[r²SCAN] Si(100)-(2×1), with one H on each dimer atom, then modified (added HCl: 2.5 per nm²), recoil ejection of SiHCl2 from the surface, kick along the outward normal to the group SiHCl2 as a whole, which has 1 Si-Si bond to the surface and whose Si lies 1.08 Å below the highest atom, 1.18 nm² cell at 0 K (remark: Bader's method divides the host's own bonds unreliably): Bader charge of the kicked Si (before the kick) = 1.83 e, mean Bader charge of the Si bonded to it (before the kick) = 0.13 e